Calculated properties

formula & symmetry & system & theory & remark & result \\
\hline
NbTa2W3 & P2/m & - & MACE-MPA-0 (machine-learned potential) & without LO-TO splitting & maximum zone-center phonon frequency (no LO-TO splitting) 213 1/cm \\
MgCu2GeSe4 & I-42m & +1.5% uniaxial strain along [001] & HSE06 & - & volume per atom 22.9 Å³/atom \\